Computed values

[r2SCAN+rVV10 shifted to the HSE06 gap] SrY2Te4 [Cmcm]: static refractive index n(0) = 2.76, optical dielectric constant = 7.60, refractive index at 589 nm = 3.11, optical anisotropy Δn in the long-wavelength limit = 0.037, refractive-index anisotropy at 589 nm = 0.065, lowest photon energy with direct absorption coefficient α_dir ≥ 1 μm⁻¹ = 1.78 eV
[r2SCAN+rVV10 shifted to the HSE06 gap] C32H32N2O3 [C2, no. 5]: static refractive index n(0) = 1.80, optical dielectric constant = 3.25, refractive index at 589 nm = 1.86, optical anisotropy Δn in the long-wavelength limit = 0.085, refractive-index anisotropy at 589 nm = 0.100, reciprocal dispersive power = 20
[r2SCAN shifted to the HSE06 gap] Sr3Al3N5 [P-1, no. 2]: static refractive index n(0) = 2.15, optical dielectric constant = 4.64, refractive index at 589 nm = 2.23, optical anisotropy Δn in the long-wavelength limit = 0.048, refractive-index anisotropy at 589 nm = 0.062, reciprocal dispersive power = 20
[r2SCAN shifted to the HSE06 gap] Sr2MgWO6 [C2/m, no. 12]: static refractive index n(0) = 2.04, optical dielectric constant = 4.17, refractive index at 589 nm = 2.10, optical anisotropy Δn in the long-wavelength limit = 0.008, refractive-index anisotropy at 589 nm = 0.008, reciprocal dispersive power = 27